Simulation summary

GGA-PBEsol predicts that Si occupying W sites at the (211) twin boundary of C11b WSi2 (0.85 nm² per antisite atom) (remark: not checked against measurements) has a segregation energy from a substitutional site in bulk WSi2 (negative if bound) (most stable site) of -2.16 eV.